DFT results

- cubic Ca3AsI3 (space group #221): PET-MAD-S 1.6 (machine-learned potential) lowest q = 0 optical phonon frequency ν_opt (minus sign if imaginary) 28.59 cm^-1
- WSSe (space group P-6m2), -2% biaxial strain in the (0001) plane: vdW-DF-cx average electron effective mass 0.43 mₑ
- Ba3Ru2SnO9 (space group #65): SevenNet-l3i5 (machine-learned potential) average volume per atom 14 A^3/atom
- tantala (Ta2O5) (space group #59): PBEsol largest Ta–ligand distance in the first coordination shell 2.195 Å